First-principles data

Y2C electride (space group R-3m), -1.6% biaxial strain in the (0001) plane; HSE12s (remark: without LO-TO splitting); highest zone-center phonon: 424 cm⁻¹
In2BP3 (space group I-4m2), +3% uniaxial strain along [001], other dimensions held; r2SCAN; mean distance to the nearest neighbour: 2.341 Å; shortest distance from P to its first shell of neighbours: 2.169 Å; longest distance from P to its first shell of neighbours: 2.513 Å
orthorhombic Ag2HgPbS2Se2 (space group Fmm2, No. 42); r2SCAN (remark: metallic, and in good metals electrons carry most of the heat; the lattice part leaves out scattering by electrons, so may be too high); lowest optical phonon at the zone centre (negative if imaginary): 18.32 cm⁻¹; mean lattice thermal conductivity at 300 K: 0.479 W/(m K); mean lattice thermal conductivity at 300 K with a single isotope of each element: 0.480 W/(m K)
tetragonal MgPb2Zn2Se5 (space group I-4m2, No. 119); HSE06; theoretical smallest direct gap: 1.691 eV
rhombohedral NiYScSiO6 (space group R3, No. 146); SCAN (remark: doubtful: it includes the strain energy of another functional's geometry); energy of mixing from NiY2SiO6 and NiSc2SiO6 in the R-3 structure: 6.303 meV/atom
cubic CuInGe (space group F-43m, No. 216); LDA; volume: 19 Å³ per atom
thortveitite-type scandium digermanate (space group C2/m, No. 12); r2SCAN; volume: 13 Å³ per atom
tetragonal Sc2O2ClBr (space group P4mm, No. 99); SOGGA; static dielectric constant: 34
Sc6O (space group P-31m); PBEsol; volume: 20 Å³ per atom
monoclinic Ca3Mg3N4 (space group C2, No. 5); LDA; theoretical band gap: 0.8 eV
monoclinic Hf2ZrS2Se4 (space group C2/m, No. 12), under biaxial strain of -1% in the (001) plane; r2SCAN+D3(BJ); theoretical smallest direct gap: 0.987 eV
NaCaLaF6 (space group P3); PBEsol; formation energy: -3.8 eV per atom
triclinic TlTeS (space group P1, No. 1); PBEsol; volume: 28 Å³ per atom
tetragonal Ta2Nb (space group I4/mmm, No. 139); HSE06 (remark: doubtful: it includes the strain energy of another functional's geometry); formation energy: 0.0 eV per atom
cubic Ni4InSn7 (space group P-43m, No. 215); PBEsol (remark: doubtful); density of states within about 0.4 eV of the Fermi level: 0.410 states/eV per atom; energy of mixing from NiSn2 and NiIn2 in the Fm-3m structure: -11.83 meV/atom
monoclinic CdHgSn2Se2 (space group Pm, No. 6); MACE-MPA-0 (machine-learned potential); highest zone-centre vibration of the computed cell: 145.0 cm⁻¹
monoclinic Rb2YScS4 (space group P2/m, No. 10); r2SCAN+D3(BJ)-ATM (remark: without LO-TO splitting); highest zone-center phonon: 302 cm⁻¹
MgCd2Zn2S5 (space group Imm2); HISS; theoretical smallest direct gap: 3.333 eV
BaLaTe2 (space group R-3m); HSE06 (remark: doubtful: it includes the strain energy of another functional's geometry); formation energy: -1.9 eV per atom
SiGe2P4 (space group Fd-3m); PBEsol; volume: 18 Å³ per atom
cubic NiSiGe (space group F-43m, No. 216); r2SCAN; formation energy: -0.2 eV per atom
rhombohedral CaZnSbH (space group R-3m, No. 166); N12; volume: 20 Å³ per atom
ZrMo2C2 (space group Immm); r2SCAN; formation energy: -0.4 eV per atom
monoclinic Zn5S2SeTe2 (space group Cm, No. 8); mBJ; theoretical band gap: 2.3 eV
orthorhombic Ta3Mn3Ir3AlTl2 (space group Imm2, No. 44); r2SCAN; volume: 15 Å³ per atom
cubic TiPdGe (space group F-43m, No. 216); LDA; bulk modulus: 162 GPa
rhombohedral YTiP2 (space group R-3m, No. 166); PET-MAD-S 1.6 (machine-learned potential); volume: 19 Å³ per atom
monoclinic CsLiCdO2 (space group C2/m, No. 12); MACE-MPA-0 (machine-learned potential); lowest optical phonon at the zone centre (negative if imaginary): 38.72 cm⁻¹
hexagonal titanium(IV) telluride (space group P6_3mc, No. 186); PBEsol+DMFT; largest lasting moment of a d shell in the paramagnet: 0.114 μB; largest instantaneous moment of a d shell: 1.542 μB; mass enhancement of the quasiparticles: 1.153
hexagonal TbCu2Al3 (space group P6/mmm, No. 191); HISS; magnetic moment: 1.0 μB per atom
cubic MgYCu2 (space group Fm-3m, No. 225), lattice parameters set to MgYAu2 values; SCAN; density of states within about 0.2 eV of the Fermi level: 0.755 states/eV per atom; mean Fermi velocity: 4.993 10⁵ m/s
rhombohedral BaCaCuIn (space group R3m, No. 160); PET-OMat-S (machine-learned potential) (remark: without LO-TO splitting); highest zone-center phonon: 161 cm⁻¹